First-principles data

When a neutral Ni-site vacancy (V_Ni) in a sheet of NiSTe (simulation box of 36 atoms) is calculated with HISS, the theoretical gap between the highest occupied and lowest unoccupied levels is 0.134 eV.
When Ca3C3Cl2 [Cmcm] is calculated with HSE12, the theoretical gap between the highest occupied and lowest unoccupied levels is 2.287 eV.
We ran hybrid DFT (HSE06) on substitutional Mo on the Mg site (Mo_Mg) in wurtzite magnesium telluride [P63mc, No. 186] (1/24 substitution) and found that its theoretical gap between the highest occupied and lowest unoccupied levels is 1.305 eV, its total magnetization of the cell is 4 μ_B and its maximum spin magnetic moment on a single atom is 3.131 μ_B.
We ran hybrid DFT (HSE06) on substitutional Al on the Ge site (Al_Ge) in orthorhombic manganese germanium nitride [Pna21, No. 33] (1/8 substitution) and found that its theoretical gap between the highest occupied and lowest unoccupied levels is 0.000 eV.
We ran hybrid DFT (HSE06) on Cd substituting for Li in LiCaSb [Pnma] (1 in 8) and found that its theoretical gap between the highest occupied and lowest unoccupied levels is 0.000 eV.
When substitutional Cd on the Zn site (Cd_Zn) (site 1 of 3) in orthorhombic HgZn2O3 (mercury zinc oxide) [Fdd2, No. 43] (1/8 substitution) is calculated with hybrid DFT (HSE06), the theoretical gap between the highest occupied and lowest unoccupied levels is 0.834 eV.
When a neutral C-site vacancy (V_C) (4-fold site) in trigonal C2SiZr [P3m1, No. 156] (simulation box of 36 atoms) is calculated with DFT (PBEsol), the theoretical gap between the highest occupied and lowest unoccupied levels is 0.000 eV.
When a neutral H interstitial in Hf4O [R-3] (30-atom cell) is calculated with AM05, the theoretical gap between the highest occupied and lowest unoccupied levels is 0.000 eV.
When a neutral Xe interstitial in CsCdVCl6 [P312] (27-atom cell) is calculated with hybrid DFT (HSE06), the theoretical gap between the highest occupied and lowest unoccupied levels is 2.969 eV, the total magnetization of the cell is 6 μ_B and the maximum spin magnetic moment on a single atom is 1.831 μ_B.
When orthorhombic CdHg2Te3 (cadmium mercury telluride) [Pmm2, No. 25] is calculated with DFT (LDA), the theoretical gap between the highest occupied and lowest unoccupied levels is 0.000 eV.
We ran hybrid DFT (HSE06) on substitutional Cd on the Ga site (Cd_Ga) (8-fold site) in tetragonal Ti4VGa3 intermetallic [I4/mmm, No. 139] (1/12 substitution) and found that its theoretical gap between the highest occupied and lowest unoccupied levels is 0.000 eV.
When substitutional Al on the Sn site (Al_Sn) in rhombohedral Ge4SSe4Sn [R3m, No. 160] (1/4 substitution) is calculated with DFT (PBEsol), the theoretical gap between the highest occupied and lowest unoccupied levels is 0.000 eV.